quartz (silica) (space group P3221, No. 154), H on the O site, at the defect's most favorable μ limit | r2SCAN with HSE06 band edges | defect formation energy at mid-gap 2.27 eV
CdSnF6 (space group R-3, No. 148), interstitial H, at the defect's most favorable μ limit | r2SCAN with HSE06 band edges (remark: further charges may be stable) | defect formation energy at mid-gap -0.28 eV